Computed values

Within r2SCAN+D4, CsRbLa2O4 [P-6m2] is found to have an average volume per atom of 20 Å3/atom.

Within PBEsol, Y4Cu3Zn [P4/mmm] is found to have an average volume per atom of 20 Å3/atom.

Within MEAM (force field), MnFe [P-3m1] is found to have an average volume per atom of 12 Å3/atom.

Within r2SCAN+SOC, TaRuCu2 [I4/mmm] is found to have an average volume per atom of 14 Å3/atom.